Compound  Symmetry  Case  Method  Density of states within about 0.4 eV of the Fermi level [states/eV per atom]
tetragonal Ir3Pt  I4/mmm  -  HISS  0.697
TiNbZn2  P4/mmm  neutral N interstitial, 32-atom cell  DFT-LDA  0.671